Simulation summary

Crystal  Case  Theory  Remark  Isotropic hyperfine constant A$_{iso}$ of ¹¹⁵In [MHz]  ¹¹⁵In HFCC (smallest-magnitude principal component) [MHz]  Second-strongest principal hyperfine coupling to the indium-115 nucleus [MHz]  ¹¹⁵In A-tensor principal value (largest by absolute value) [MHz]
amorphous In-Ga-Zn-O (In:Ga:Zn = 2:1:3)  In atom (neighbours O at 2.02, 2.06, 2.08, 2.12 and 2.65 Å; nearest metal Zn at 2.88 Å; 4.08 Å from the defect) at an O vacancy (charge +1; the missing O was bonded to 3 In and 1 Zn; nearest metals Zn at 1.9 Å, In at 2.1 Å, In at 2.6 Å, In at 2.6 Å and In at 3.2 Å)  LAK on r2SCAN geometries  not checked against measurements; a learned potential made the glass; it may ionize in a larger cell; the isotropic part lacks core polarization; this form is never the stable one in HSE06  31.2  29.9  30.3  33.4